AsGaInSb (Pmm2), +1.5% (001) biaxial strain, out-of-plane dimension fixed | PBEsol | mean distance to the nearest neighbour: 2.611 Å | shortest distance from As to its first shell of neighbours: 2.558 Å | longest distance from As to its first shell of neighbours: 2.666 Å
GeMgO3 (C2/m), +1.5% strain along [100], no Poisson relaxation | PBE | mean distance to the nearest neighbour: 1.823 Å | shortest distance from Ge to its first shell of neighbours: 1.735 Å | longest distance from Ge to its first shell of neighbours: 1.843 Å